DFT results

At the PBEsol on rescaled r2SCAN geometries level, a free-standing 0.95 nm thick (111) film of Ag (Fm-3m) (4 atomic layers, 300 K, current along [1-21]) (remark: not checked against measurements) shows a ballistic electrical conductance per unit width with a rigid -0.2 eV shift of the Fermi level of 10.6 G₀/nm, a ballistic electrical conductance per unit width with a rigid -0.1 eV shift of the Fermi level of 10.8 G₀/nm, a ballistic electrical conductance per unit width with a rigid +0.1 eV shift of the Fermi level of 10.8 G₀/nm and a ballistic electrical conductance per unit width with a rigid +0.2 eV shift of the Fermi level of 10.8 G₀/nm.
At the r2SCAN level, an interstitial Pt atom (Ptᵢ) in alpha-quartz SiO₂ (P3₂21) (M_tot = 1 μ_B at q = +1, M_tot = 0 μ_B at q = 0) (remark: such energies were too low in their lab check) shows a vertical emission energy for radiative capture of an electron by the defect in charge state +1 of 2.36 eV, a vertical defect-to-conduction-band transition energy, initial charge 0 of 5.61 eV, a classical (Franck-Condon) emission energy for radiative hole capture at charge 0 of 1.00 eV and a vertical optical transition energy for hole ionization at q = +1 of 4.25 eV.
According to rev-vdW-DF2, Rh(EtCp)(cod) adsorbed on Rh(111) (cod: 1,5-cyclooctadiene) has a nearest-neighbour C_ads–Rh_surf distance of 2.23 Å, a longest C-C bond length in the adsorbate of 1.54 Å and a r_max(Rh–C), adsorbate-internal bonds of 2.37 Å.
According to r2SCAN+rVV10//rev-vdW-DF2, CH₃CH₂CHC on the Si-terminated C49-TiSi₂(021) surface (a < c < b) (remark: the same calculation in rev-vdW-DF2 missed its lab check) has an E_f (vs. CH₄(g), H₂(g)) of 3.57 eV.
At the PBE0-D3(BJ)//ωB97X-D3(BJ) level, gaseous AlH2(hmds) (name: (bis(trimethylsilyl)amido)dihydridoaluminium) shows a first vertical ionization energy of 8.52 eV.
At the B2GP-PLYP-D3(BJ)//ωB97X-D3(BJ) level, the gas-phase dissociative ionization e⁻ + HNsBu2 → CH3CH2CHNHCH(CH3)CH2CH3 + CH3⁺ + 2 e⁻ (parent molecule: di-sec-butylamine) (remark: this method's mean absolute error is over its lab check's limit) shows a thermochemical threshold E_th(0 K) of 13.07 eV.
At the transition-state theory on rev-vdW-DF2//r2SCAN+rVV10 level, the reaction N-H* + Ru(PhEt)(Et-chd) → N-Ru(PhEt)(Et-chd·H)* (Ru(PhEt)(Et-chd) = (1-ethyl-1,4-cyclohexadiene)(ethylbenzene)ruthenium) on amorphous Si3N4 with 4.3 NH2 and 4.3 NH per nm² (1.16 nm² cell, gas at 10 Pa) (remark: this method missed its lab check on sticking probabilities; a lower path may exist; crowded by its periodic images; its edge-sharing tetrahedra may be unusually reactive; one patch of a glass that a learned potential made; the path runs on past a lower product; the product can fall back, so it assumes a further step that takes 1 s; the slab has a lower form; with estimated vibrations) shows a log10(r_net / s⁻¹) per site at 150 °C, competing reactions neglected of -24.2, a log10(r_net / s⁻¹) per site at 250 °C, competing reactions neglected of -22.6, a log10(r_net / s⁻¹) per site at 350 °C, competing reactions neglected of -21.5 and a log10(r_net / s⁻¹) per site at 450 °C, competing reactions neglected of -20.6.
At the PBEsol + Landauer transport level, the Σ17 (223)[1-10] symmetric tilt grain boundary in CsCl-type NiAl (remark: the same calculation in r2SCAN missed its lab check on pure metals' clean boundaries) shows an area-normalized resistance of 0.606 fΩ m², a R̄ of 39.3 % and a Landauer–Büttiker conductance per unit area of 0.6495 ×10¹⁵ S/m².
According to RPBE//r2SCAN+rVV10, the reaction Br* + H* → HBr(g) (recombinative desorption) at neighbouring atoms of two dimers in one row (Ge-Br and Ge-H) on otherwise H-terminated Ge(001)-(2×1) (periodic surface cell, 2.56 nm²) (remark: not checked against measurements) has a reaction energy to the separated products of 1.81 eV.
According to ωB97M-V without VV10//ωB97X-D3(BJ), gaseous MnO(OH)2 (name: dihydroxooxomanganese) (remark: not checked against measurements) has an orientationally averaged static electronic polarizability of 6.54 Å³.
At the r2SCAN level, tetragonal P42/nmc HfO₂ with Ca substituting 3.12% of the cation sites and charge-compensating vacancies on 1.56% of the O sites (Hf₃₁CaO₆₃ SQS supercell, one configuration, matched to the polar phase's (111) plane at +1% biaxial strain, own lowest-energy orientation) (remark: the same calculation in r2SCAN+rVV10 missed its lab check; the tetragonal cell is distorted, and is tetragonal only on average) shows an energy relative to the polar o-phase (Pca2_1) film of 44.9 meV per formula unit.
According to r2SCAN+rVV10, anatase TiO2 with 2 Ga for Ti and 1 W for Ti in 8 formula units (lowest arrangement found, stress-free, space group Cm, the ideal anatase cell's axes a ≤ b) (remark: not checked against measurements) has a lattice constant a of 3.765 Å, a b-axis lattice constant of 3.779 Å, a lattice constant c of 9.632 Å, a volume per formula unit of 34.26 Å³ and a largest deviation of α, β or γ from 90° of 0.2 °.